DFT results

With r2SCAN+rVV10//rev-vdW-DF2, we obtain for SiCl3 adsorbed on Ru(0001) (remark: the same calculation in rev-vdW-DF2 missed its lab check) a formation energy (against HCl(g), SiH4(g) and H2(g)) of -4.83 eV.

Calculations on the band of the Si-O stretch of OH bonded to Si (mixed with the motion of the slab's own bonds; the higher in wavenumber of 2 such; one mode per cell) at the reacting site after the step O-SiH3* + H2O → O-SiH2(OH)* + H2 (earlier: SiH3(NiPr2) binds at O-H and loses NiPr2 as HNiPr2) on α-cristobalite SiO2(101) with 4.9 single silanols per nm² (1.6 nm² cell) with rev-vdW-DF2 (remark: such values missed their lab check in r2SCAN+rVV10; the product may have lower forms) yield a harmonic wavenumber of 924 cm-1.

With harmonic transition-state theory on optB88-vdW//rev-vdW-DF2, we obtain for the reaction Mo((CH3)3CN)(N(CH3)2)2* → Mo(N(CH3)2)2* + (CH3)3CN* on Mo(111) (remark: the same calculation in rev-vdW-DF2 missed its lab check on barriers; a lower minimum than the products' lies just after the saddle) a log10 of the backward rate constant in s⁻¹ (300 °C, per site at unit coverages) of 7.7.

Calculations on a Zn atom (bonded to 4 O; 3.11 Å from the defect) at an O vacancy holding one H (charge -1; as H on metal; the missing O was bonded to 2 In and 1 Ga; nearest metals Ga at 1.9 Å, In at 2.0 Å, In at 3.1 Å, Zn at 3.1 Å and In at 3.8 Å) in low-density non-crystalline InGaZnO$_4$ (mass density 4.75 g/cm³) with DFT-r2SCAN (remark: such values missed their lab check; a learned potential made the glass; it may ionize in a larger cell; metals trap two of the electrons, and in HSE06 such forms are almost never as stable as charge +1; the sign means little, as η is near 1) yield a quadrupole coupling C_Q of ⁶⁷Zn of 22.1 MHz and a field-gradient asymmetry η of 0.92.

Calculations on the reactant complex of the gas-phase insertion MoCl4 + SiCl2 → Mo(SiCl3)Cl3 (triplet) with ωB97X-D3(BJ) yield an entropy at 298 K and 1 bar relative to the separated reactants of -159.5 J/(mol K), a Mo-Cl distance (additional bond between the two reactants) of 2.56 Å, a Mo-Cl Mayer bond order (additional bond between the two reactants) of 0.48, a total Hirshfeld charge on the first reactant's atoms of 0.02 e and a net spin population on the first reactant's atoms of 1.93.

Calculations on the gas-phase reaction Ga(NEt2)3 → GaH(NEt2)2 + EtN=CHMe with PBE0-D3(BJ) yield a magnitude of the transition state's imaginary frequency of 689 cm-1, a C-H distance in the transition state (breaking bond) of 1.692 Å, a Ga-N distance in the transition state (breaking bond) of 2.034 Å and a Ga-H distance in the transition state (forming bond) of 1.728 Å.

Calculations on the reaction Hf* + F* + SiH4(g) → HfH* + SiH3F(g) at a top Hf atom (originally bonded to 5 F and 1 O) on amorphous HfO$_2$ (6.7 F nm⁻²) (1.19 nm² supercell) with rev-vdW-DF2//r2SCAN+rVV10 (remark: not checked against measurements; one patch of a glass that a learned potential made; the surface is metastable, as it has a lower form) yield a reaction energy of the ligand's uptake of 0.90 eV.

Calculations on polar orthorhombic (Pca21) ZrO2 with In on 6.25% of the cation sites and Ta on 6.25% of the cation sites (stress-free, one quasi-random Zr28In2Ta2O64 cell, single domain, axis 1 the long one and 3 along the polarization as counted from fluorite) with DFT-PBEsol (remark: not checked against measurements) yield a piezoelectric constant d33 of -2.5 pm/V, a piezoelectric constant d31 of -3.8 pm/V, a piezoelectric constant d32 of -2.5 pm/V, a piezoelectric constant d15 of -3.5 pm/V, a piezoelectric constant d24 of 9.5 pm/V and a piezoelectric constant d33,f of a clamped film (along c) of -4.45 pm/V.